compound & symmetry & method & calculated smallest direct gap [eV] \\
\hline
CaHfV2O8 & I-4m2 & DFT-r2SCAN & 2.983 \\
cubic Ca2TiPbO6 & Fm-3m & DFT (LDA) & 2.297 \\